Simulation summary

Mg₄NiO₅ (C2/m) was studied in hybrid DFT (HSE06), where its calculated bandgap energy equals 5.26 eV. Ca₂LaAl₉ (R3̄m) was studied in DFT (r2SCAN), where its calculated bandgap energy equals 0.00 eV. Ti₃InGa₂ (P4/mmm) was studied in DFT (r2SCAN), where its calculated bandgap energy equals 0.00 eV. BaYIO₆ (P312) was studied in hybrid DFT (HSE06), where its calculated bandgap energy equals 4.17 eV. Within hybrid DFT (HSE06), C24H32N6NiO12 (P-1) is found to have a calculated bandgap energy of 4.15 eV. Within hybrid DFT (HSE06), La₂SeS (Pmmn) is found to have a calculated bandgap energy of 0.00 eV. Within r²SCAN+rVV10, C₂H₅K₂NO₅S₂ (P2₁/c) is found to have a calculated bandgap energy of 4.65 eV. Within r²SCAN+rVV10, SnP₁₅ (P1̄) is found to have a calculated bandgap energy of 0.00 eV. KAgSO₄ (P6₃) was studied in hybrid DFT (HSE06), where its calculated bandgap energy equals 4.42 eV. RuCuZn₄ (Cmmm) was studied in DFT (r2SCAN), where its calculated bandgap energy equals 0.00 eV. FrRbH₂Cl₄ (I422) was studied in r²SCAN+rVV10, where its calculated bandgap energy equals 5.82 eV. C₄H₄BaO₆ (barium tartrate) (P2₁2₁2₁) was studied in hybrid DFT (HSE06), where its calculated bandgap energy equals 6.42 eV.